Calculated properties

crystal & symmetry & case & observed & functional & remark & result \\
\hline
CaInF$_{6}$ & No. 225 & - & - & SCAN & doubtful: the average over energy may be far from the value at the Fermi level itself, and can even change the other way & density of states within about 0.2 eV of the Fermi level 1.749 states/eV per atom \\
CuGaTeS & No. 9 & under biaxial strain of +2% in the (001) plane, other dimensions fixed & - & DFT-HSE06 & - & mean distance to the nearest neighbour 2.422 Å; shortest distance from Cu to its first shell of neighbours 2.365 Å; longest distance from Cu to its first shell of neighbours 2.656 Å \\
half-Heusler TiPtGe & F-43m & +1.5% uniaxial strain along [110] & - & DFT (LDA) & - & calculated band gap 0.82 eV \\
anti-Ruddlesden–Popper Ca4As2O & I4/mmm & - & - & DFT-PBEsol & - & volume 22.2 Å³ per atom \\
Fe$_{4}$CoNi$_{15}$ & No. 123 & - & - & DFT-PBEsol & without LO-TO splitting & highest zone-center phonon frequency 289 cm⁻¹ \\
Nb$_{2}$RuIrO$_{8}$ & No. 44 & under biaxial strain of +1.5% in the (001) plane, other dimensions fixed & - & DFT-HSE06 & - & net magnetic moment 0.08 μB per atom \\
Bi$_{4}$Sb$_{3}$Se & No. 6 & - & - & DFT (LDA) & - & formation energy -0.01 eV per atom \\
Te$_{2}$Se & No. 186 & uniaxial [0001] strain of +3%, laterally clamped & - & r²SCAN+D3(BJ) & doubtful & hole mass (harmonic mean over directions) 0.359 m_e \\
C$_{7}$H$_{6}$As$_{2}$ & No. 4 & - & - & DFT (LDA) & - & mean electron effective mass 1.51 electron masses \\
AlAu$_{3}$O$_{6}$ & No. 2 & - & - & DFT-r2SCAN & - & volume 12.2 Å³ per atom \\
AgAlSeSO8 & C2/m & C2/m order with 100% unlike pairs & - & DFT (LDA) & doubtful: it includes the strain energy of another functional's geometry & energy relative to the Cm order -4.097 meV/atom \\
InMgTiCl$_{6}$ & No. 149 & - & - & SevenNet-l3i5 (machine-learned potential) & - & volume 28.0 Å³ per atom \\
C$_{4}$H$_{4}$GaI$_{3}$N$_{2}$ & No. 2 & - & - & r²SCAN+D3(BJ) & - & lowest optical phonon at the zone centre (negative if imaginary) 19.47 cm⁻¹ \\
GeAs$_{2}$Te$_{4}$ & No. 166 & under biaxial strain of -0.5% in the (0001) plane & - & DFT-HSE06 & - & calculated smallest direct gap 0.543 eV \\
SiGe & No. 187 & under biaxial strain of +1.5% in the (10$\bar{1}$0) plane, other dimensions fixed & Si0.5Ge0.5 (alloy, amorphous): optical gap = 1.43 eV (film, hydrogenated a-Si,Ge:H, about 50 at.% Ge, magnetron sputtered, Tauc plot) & Hartree-Fock & - & calculated band gap 6.16 eV \\
KGdTe$_{2}$ & No. 166 & - & - & DFT-r2SCAN & - & shear modulus (Hill average) 18.55 GPa; Young's modulus (Hill average) 45.97 GPa; elastic constant C11 59.10 GPa; elastic constant C12 15.69 GPa; elastic constant C13 17.72 GPa; elastic constant C33 45.26 GPa \\